Formula  Case  Functional  Remark  ΔBE(Ti 2p3/2) vs. the substrate peak [eV]
TiN(111) with NH adsorbed at 100% of the lattice positions that the next N atoms would occupy  Ti atom (in Cl2Ti; bonded to 2 Cl, and to 3 N of the surface) of the adsorbed product of the step N-TiCl3* + H → N-TiCl2* + HCl (earlier: TiCl4 binds at N-H and loses Cl as HCl), adsorbate coverage of 1.08 per nm²  PBEsol ΔSCF on r2SCAN+rVV10 geometries  its lab check passed, but had no case like this; an idealized termination; the product may have lower forms; less sure for a transition metal in a compound  0.50